First-principles data

crystal & system & functional & result \\
\hline
Si(100)-(2×1), with one H on each dimer atom & etch step H2O2(g) → H2O (near the surface, with no covalent bond to it) + O (on its neighbour Si and a further Si), with the surface's Si-Si parted (the first reaction of H2O2 near the Si-Si back bond of (*Ge)(*Si)(*SiH)SiH; Ge in place of one of the site's Si neighbours), 1.18 nm² cell & r2SCAN+rVV10 & zero-point vibrational energy correction to the barrier from the adsorbed state -0.06 eV; zero-point vibrational energy correction to the TS energy, with separated reactants as the zero of energy -0.03 eV; zero-point energy contribution to the adsorption energy prior to reaction 0.03 eV; change in zero-point energy from the separated reactants to the product 0.05 eV \\
SiO$_{2}$(101) (α-cristobalite) with 4.9 F nm⁻² & ligand transfer F* + In(CH3)3 → CH3* + InF(CH3)2, which hands CH3 to a top Si atom (originally bonded to 3 O and 1 F), periodic surface cell, 1.63 nm² in area & r2SCAN+rVV10 & zero-point vibrational energy correction to the barrier from the adsorbed state 0.02 eV; zero-point vibrational energy correction to the TS energy, with separated reactants as the zero of energy 0.06 eV; zero-point energy contribution to the adsorption energy prior to reaction 0.03 eV; ΔZPE of reaction (separated reactants → separated products) 0.03 eV \\